{"compound": "LaZn3Al", "space_group": "I-4m2, no. 119", "method": "DFT (r2SCAN)", "total magnetic moment per atom [μB/atom]": 0.0}
{"compound": "K2LaBrF4", "space_group": "P4/mmm, no. 123", "method": "DFT (PBEsol)", "mean atomic volume [Å³/atom]": 20}